Task: estimate the GGA-PBEsol result for ScYSi2O7 [#12] (67% unlike-species pairs, C2 ordering).
Answer: energy relative to the C2 order with 100% unlike pairs 0.642 meV/atom